DFT results

| compound | theory | remark | migration barrier of the interstitial O [eV] |
|---|---|---|---|
| lattice diffusion of O in Rh | PBEsol | the same calculation in r2SCAN missed its lab check | 1.48 |